crystal; case; theory; remark; stable charge with the Fermi level at the VBM of orthorhombic Hf0.5Zr0.5O2 [e]; stable charge with the Fermi level at the CBM of orthorhombic Hf0.5Zr0.5O2 [e]
V_O near the orthorhombic Hf0.5Zr0.5O2(100)/amorphous Al2O3 interface; interface 2, depth 2.9 Å into a-Al2O3, 3 aluminum neighbors; HISS; "one site in one model; shallow levels aren't counted; a lower structure may be missing"; 2; 0.00